CuFeSe₂ (space group P-42m, tetragonal), V_Cu× (6-fold site), 32-atom cell | HSE06 hybrid DFT | net spin moment of the cell 0.000 μB | largest spin moment on one atom 3.581 μB
alpha-WO₃ (space group P4/ncc, tetragonal), Rh_W, 1 in 8 | BEEF-vdW (remark: doubtful: the moment doesn't fit the electron count, so bands are partly filled on this k-mesh) | net spin moment of the cell 2.778 μB | largest spin moment on one atom 1.041 μB
stannite-type Ag₂ZnSnS₄, Br_S, 1 in 16 | HSE06 hybrid DFT (remark: doubtful) | net spin moment of the cell 0.500 μB | largest spin moment on one atom 0.108 μB
Ag₃CuIn₄Te₈ (space group P-4, tetragonal), Zr_In (site 2 of 3), 1 in 8 | DFT-LDA (remark: doubtful: the moment doesn't fit the electron count, so bands are partly filled on this k-mesh) | net spin moment of the cell 0.867 μB | largest spin moment on one atom 0.634 μB